Computed values

Calculations on Si7C (P-4m2) (at 15 GPa) with r2SCAN yield a near-Fermi-level density of states (DOS, window half-width ≈ 0.2 eV) of 0.045 states/eV per atom.